DFT results

Calculations on the (110) surface of Pd₁₄InTe (space group No. 123) with r2SCAN yield a surface energy of 1.48 J/m².